At the HSE06 level, TlAgBi₂SnS₅ (space group R3m) shows a theoretical smallest valence-to-conduction band separation at the same k-point of 0.92 eV.

At the HSE06 level, BiSbAsTe3SI (space group R3m) shows a theoretical smallest valence-to-conduction band separation at the same k-point of 0.85 eV.